Calculated properties

1. Ti7In (Fm-3m): r2SCAN meta-GGA mean atomic volume 17.7 Å^3/atom
2. Ga5Al2NAs6 (R3m): r2SCAN meta-GGA mean atomic volume 21.2 Å^3/atom
3. Ba3 Hf3 P4 Sb2 (P-1, triclinic): DFT (PBEsol) mean atomic volume 25.9 Å^3/atom
4. YPdAs (yttrium palladium arsenide) (F-43m, cubic): r2SCANh mean atomic volume 21.2 Å^3/atom
5. Sc3Ir2Zn (P4/mmm): HISS mean atomic volume 17.1 Å^3/atom
6. Mo2RhNi (P4/mmm): r2SCAN meta-GGA mean atomic volume 13.8 Å^3/atom
7. BaCdSn (Imm2): rev-vdW-DF2 mean atomic volume 33.2 Å^3/atom
8. NiZn2Si (nickel zinc silicide) (I-4m2, tetragonal): DFT (PBEsol) mean atomic volume 12.5 Å^3/atom
9. Al1 As1 Cd1 O1 (Pca21, orthorhombic): PBEsol0 mean atomic volume 18.3 Å^3/atom
10. Ba1 Cu1 Li1 O4 Sr1 (Pmmm, orthorhombic): HSE06 hybrid DFT mean atomic volume 14.1 Å^3/atom
11. intermetallic LaPdGa (C2/m, monoclinic): r2SCAN meta-GGA mean atomic volume 22.1 Å^3/atom
12. In1 La2 Sb1 Te6 (Cm, monoclinic): rVV10 mean atomic volume 37.6 Å^3/atom